First-principles data

Formula  Symmetry  System  Method  Remark  Result  experiment
Ge3Si3N8  R3  bismuth dopant on a silicon site, 1 of 6 replaced  DFT-PBEsol  doubtful: the moment doesn't fit the electron count, so bands are partly filled on this k-mesh  computed widest gap in the density of states around E_F 1.113 eV; computed highest occupied to lowest unoccupied eigenvalue gap 0.000 eV  -
MoReS4  C2/m  2D sheet, number of layers: 5  PBE+D3(BJ)  -  cleavage energy 0.61 J m⁻²  -
RbAu  Pm-3m  (110) surface, 17.8 Å film  DFT-PBE  -  electron affinity 2.76 eV  -
ZnSiPAs  R3m  indium dopant on a zinc site, 1 of 7 replaced  PET-OMat-S (machine-learned potential)  doubtful: it includes the strain energy of another functional's geometry  substitutional energy 0.39 eV  -
V2SiN2S2  P-6m2  carbon dopant on a nitrogen site (3-fold site), (0001) biaxial strain ε_∥ = -2.4% (ordered-cell indexing), 1 of 8 sublattice sites  DFT-PBE  -  substitutional energy 1.38 eV  -
Y2STe2  Amm2  -  DFT (LDA)  -  B_0 55 GPa  -
Hf3ZrCN3  Amm2  -  PBE+SOC  -  density of states N(E) averaged over approximately E_F ± 0.4 eV 0.272 states/eV per atom  -
Ga4AlP2As3  Cm  -  DFT-PBEsol  -  electron effective mass 0.08 m_e  -
SnSi4Ge2C3  Cm  -  DFT (r2SCAN)  -  density of states N(E) averaged over approximately E_F ± 0.4 eV 0.099 states/eV per atom  -
TiRuO4 (100)  Cmmm  6.5 Å thin film  r2SCAN+D3(BJ)  -  total magnetic moment per atom 0.33 Bohr magnetons per atom  -
TaC  F-43m  (110) surface, 10.1 Å film  DFT (LDA)  -  surface energy σ 2.62 J m⁻²  TaC (phase not stated): mean surface energy = 1.29 J/m² (1373 K)
TaNb3As2Sb2  Pmm2  tungsten dopant on a niobium site (next to 6 Sb), dopant: W, 8.33%  DFT (LDA)  -  computed highest occupied to lowest unoccupied eigenvalue gap 0.000 eV  -
In2SeS  R3m  2D sheet, layer count 1  SevenNet-l3i5+D3(BJ) (machine-learned potential)  -  cleavage energy 0.27 J m⁻²  -
InGa2As3 (100)  Imm2  6.1 Å thin film  HSE06@PBE  -  computed minimum direct energy gap 1.314 eV  -
α-CdSO4  Pmn21  -  HSE06@PBE  -  computed band gap 4.90 eV  -
β-MoB2  R-3m  (11-20) surface, 7.5 Å film  DFT (r2SCAN)  -  WF 4.82 eV  -